Within r2SCAN+rVV10, the (116) surface of Hf2Pt3 [I4/mmm] is found to have a surface energy of 2.26 J/m².

Within r²SCAN, the (0001) MgSnTeO6 surface [P-31c, #163] is found to have a surface energy of 0.72 J/m².

Within r²SCAN, a (20-1) slab of manganese niobium telluride (MnNb2Te6) [C2/m, #12] is found to have a surface energy of 0.07 J/m².

the (120) lithium aluminum disulfide surface [Pna21, #33] was studied in r2SCAN+rVV10, where its surface energy equals 0.78 J/m².